- BP (boron monophosphide) in F-43m, in tension along [110], other stresses relaxed: DFT (r2SCAN) (remark: not checked against measurements; approximate; only a few wavevectors were tested) soft-phonon-limited theoretical strength (true stress) 42.9 GPa, nominal tensile strain at the onset of instability 21.5 %
- SnO2 (tin(IV) oxide) in P42/mnm, rutile-type structure, in tension along [001], other stresses relaxed: DFT (r2SCAN) (remark: not checked against measurements; approximate; only a few wavevectors were tested) soft-phonon-limited theoretical strength (true stress) 34.4 GPa, nominal tensile strain at the onset of instability 20.3 %